Crystal	System	Theory	Remark	Mixing energy relative to isostructural In2TeSe and Al2TeSe sheets [meV per atom]
ordered Al0.5In0.5Te0.5Se0.5	2D sheet	DFT (LDA)	doubtful: it includes the strain energy of another functional's geometry	-8.555